Calculations on the gas-phase ligand exchange Rh(acac)(cod) + AlH(CH3)2 → RhH(cod) + Al(acac)(CH3)2 (acac: acetylacetonate, cod: 1,5-cyclooctadiene) with ωB97X-D3(BJ) yield a newly formed Rh–H bond distance in product 1 of 1.59 Å, a Mayer bond order of the new Rh-H bond in the first product of 0.89, a Rh Hirshfeld charge (first product) of 0.26 e, a length of the new aluminum–oxygen bond in the second reaction product of 1.85 Å, a second-product Mayer bond order for the newly created Al–O bond of 1.34 and a Hirshfeld (stockholder) charge on the second product's Al atom of 0.50 e.